Calculated properties

compound  symmetry  functional  mean electronic relative permittivity  long-wavelength refractive index (mean over directions)
Mg2Cd2Zn2SeS5  P1  PBEsol  5.573  2.361